crystal, space group, case, method, remark, energy of formation [eV]
AlIn5As6, "P31m, no. 157", "neutral missing In atom (site 1 of 2), vs. pure elements, 36 atoms/cell", r2SCAN, doubtful, 3.86
Pd6MoMg, "P4/mmm, no. 123", "neutral Mo-on-Pd antisite (next to 2 Mg, 2 Mo and 8 Pd), vs. pure elements, 32 atoms/cell", r2SCAN+SOC, doubtful: it includes the strain energy of another functional's geometry, 0.91
ordered Zr0.25Ti1.75C, "Pm, no. 6", "neutral missing C atom (site 3 of 3), vs. pure elements, 36 atoms/cell", HSE06, doubtful: it includes the strain energy of another functional's geometry, 3.34
Ag6Cu, I4/mmm, "neutral Cu vacancy, 35-atom cell, Cu-rich", PBEsol, -, 0.61
PbAgCs2Cl6, "I4/m, no. 87", "neutral missing Pb atom, vs. pure elements, 40 atoms/cell", MS-PBEl, doubtful: it includes the strain energy of another functional's geometry, 3.09
VNbCSn, P-3m1, "neutral C vacancy (next to 6 Nb), 32-atom cell, from the pure elements", PBEsol, doubtful, 2.05
Sr2Pt3AuSi4, P-4m2, "neutral Pt-on-Au antisite, 40-atom cell, from the pure elements", OFR2, doubtful: it includes the strain energy of another functional's geometry, -1.05
ordered GaAs0.25Sb0.75, "Cm, no. 8", "neutral missing Ga atom (site 1 of 6), vs. pure elements, 32 atoms/cell", r2SCAN, -, 2.53
NaGeBiTe3, P3m1, "neutral Bi interstitial, 24-atom cell, from the pure elements", SCAN+rVV10, doubtful: it includes the strain energy of another functional's geometry, 2.58
Sr2Pd4GeBi3, "P-4m2, no. 115", "neutral Pd-on-Bi antisite (5-fold site), vs. pure elements, 30 atoms/cell", r2SCAN+SOC, doubtful: it includes the strain energy of another functional's geometry, 1.41
La6SiP2S3, C2/m, "neutral Si interstitial, 36-atom cell, from the pure elements", LDA, doubtful: it includes the strain energy of another functional's geometry, 0.95
InRh4Ca2Sb3, "P-4m2, no. 115", "neutral missing Rh atom (site 2 of 3), vs. pure elements, 30 atoms/cell", HSE06, doubtful: it includes the strain energy of another functional's geometry, 1.54
CrIr2, P-62m, "neutral Ir vacancy (12-fold site), 27-atom cell, Cr-rich", r2SCAN+rVV10, -, 2.20
SbSBr, "C2/m, no. 12", "neutral missing Br atom, vs. pure elements, 36 atoms/cell", HSE06+D3(BJ), doubtful: it includes the strain energy of another functional's geometry, 2.85
Sn3GeSSe7, "P3m1, no. 156", "neutral missing Se atom (site 3 of 7), vs. pure elements, 48 atoms/cell", optB88-vdW, doubtful: it includes the strain energy of another functional's geometry, 0.44
NiCo3Fe4, "R-3m, no. 166", "neutral missing Co atom (site 2 of 2), vs. pure elements, 32 atoms/cell", MACE-MPA-0 (machine-learned potential), -, 1.66